HSE06 hybrid DFT run on wurtzite AlN (P63mc), Mg on Al's site next to Mg on Al's site, charge 0, spin 1, about Cs symmetry, nucleus: Al with 4 N at 1.89 to 1.90 Å, 5.76 Å from the atom with the most spin (remark: the isotropic part lacks core polarization) finished: ²⁷Al Fermi contact coupling A_iso = 4.29 MHz, ²⁷Al anisotropic hyperfine constant b (A∥ = a + 2b) = 0.26 MHz
r2SCAN on HSE06 geometries run on α-aluminum oxide, Ca(Al)-Hf(Al) associate, charge +2, spin 1, about C1 symmetry, nucleus: Al with 6 O at 1.79 to 2.20 Å, 2.2 Å from the atom with the most spin (remark: the isotropic part lacks core polarization) finished: ²⁷Al Fermi contact coupling A_iso = -8.71 MHz, ²⁷Al anisotropic hyperfine constant b (A∥ = a + 2b) = 0.16 MHz